According to PBEsol (partly with r²SCAN force constants) + T-matrix and Boltzmann transport, a vacancy on the Si sublattice of 4H-CSi (4H polytype, Si(h) site, q = +2, no phonon-carrier scattering, directionally averaged) (remark: the same calculation in r2SCAN missed its lab check on dopants that give free carriers; the defect's scattering is probably a little low; the change in the bonds probably reaches beyond the atoms calculated; from a small supercell, whose images affect the defect strongly; a lower structure may have been missed; this charge state may not be the stable one; sensitive to a small gap between the defect's levels) has a lattice thermal conductivity at 300 K (1e17 defects/cm³) of 423 W/(m K), a lattice thermal conductivity at 300 K (1e18 defects/cm³) of 404 W/(m K), a lattice thermal conductivity at 300 K (1e19 defects/cm³) of 297 W/(m K) and a lattice thermal conductivity at 300 K (1e20 defects/cm³) of 127 W/(m K).